DFT results

With TPSS, we obtain for Sr2TiRuO6 in P4/mbm, No. 127 (remark: doubtful: it includes the strain energy of another functional's geometry) an energy relative to the ordered I4/m structure of 7.098 meV atom⁻¹.
Calculations on ordered Cd0.5Zn0.5Se in P6_3mc, No. 186 (+3% biaxial strain in the (0001) plane) with r²SCAN yield a strain-induced change in total energy of 12.97 meV atom⁻¹ and an avg. in-plane stress (+ = tension) of 2.719 GPa.
Calculations on InBAsSb in R3m, No. 160 with PET-MAD-S 1.6 (machine-learned potential) (remark: without LO-TO splitting) yield a highest Γ-point phonon frequency of 613 cm-1.
With PBE, we obtain for Fe2Ni in P-3m1, No. 164 (+1% biaxial strain in the (0001) plane) a volume of 11.7 A^3/atom.
With PBEsol, we obtain for NaZnHBr2 in Pmmm a volume of 19.4 A^3/atom.
With MACE-MPA-0 (machine-learned potential), we obtain for CoAgCu2 in P6/mmm, No. 191 a c44 of 26.19 GPa, a VRH Poisson's ratio of 0.327, an aggregate compressional wave velocity VP of 4.272 km s⁻¹, a transverse sound velocity vt of the polycrystalline aggregate of 2.164 km s⁻¹ and a Debye temperature from elastic constants of 283.0 K.
Calculations on NaMg2As2 in R-3m, No. 166 with rev-vdW-DF2 yield a ρλ figure of merit for c-axis transport of 12.57 10⁻¹⁶ Ω m².
Experiment gives In2O3 (cubic, Ia-3) a band gap of 2.8 eV. Calculations on indium sesquioxide (In2O3) in P-3m1, No. 164 with GW (G0W0 from PBE) yield a calculated minimum direct band gap of 1.058 eV.
Calculations on zinc telluride (ZnTe) (+2.4% biaxial strain in the (001) plane, other dimensions held) with bond-order (force field) yield a lowest zone-center optical phonon frequency (negative if imaginary) of 227.0 cm-1.
Calculations on ordered WS1.5Se0.5 in P3m1, No. 156 with PET-OMat-S+D3(BJ) (machine-learned potential) yield a volume of 18.2 A^3/atom.
Calculations on a two-dimensional crystal of MoSSe with GFN1-xTB (tight binding) yield a CBM effective mass of 0.56 mₑ.
Calculations on VSiC2 in P3m1, No. 156 with PET-MAD-S 1.6 (machine-learned potential) yield a c44 of 81.20 GPa.